With r2SCAN, we obtain for CsLi$_{2}$Sb (#194) a volume of 32.5 Å³ per atom.
Calculations on calcite-type AlBO$_{3}$ (#167) with GW (G₀W₀@r2SCAN) yield a calculated band gap of 9.43 eV.
Calculations on SnO, doped with 10^18.75 cm⁻³ Tl, grown at 300 °C with anion share 1 and 10^0 bar of hydrogen with VASP (PBEsol) (remark: hydrogen from H2 or its compound with the anion, whichever gives it the lower chemical potential) yield a log10 of the holes per cm³ of 19.37 and a supersaturation of -0.0162 eV.
With r2SCAN+rVV10, we obtain for Pt$_{2}$I$_{3}$Cl (#14) a volume of 30.0 Å³ per atom.
With our DFT code (r2SCAN), we obtain for ZnTe, doped with 10^18.3 cm⁻³ As and 10^17 cm⁻³ Cl, grown at 625 °C with anion share 0.8 a log10 of the holes per cm³ of 18.25, an acceptor level of 0.0447 eV and a supersaturation of 0.259 eV.
With r2SCAN+rVV10, we obtain for PbTa$_{2}$O$_{6}$ (#38) an energy of formation of -2.77 eV per atom.
With our DFT code (r2SCAN), we obtain for GaSb containing 10^19.6 Zn atoms/cm³, grown at 600 °C and anion richness 0.5 (0 = anion-poor, 1 = anion-rich) (remark: in holes, at the solubility limit) a log10 of the doping limit per cm³ of 20.66.
Calculations on AgScSn$_{2}$S$_{6}$ (#12) with PBEsol yield a volume of 22.1 Å³ per atom.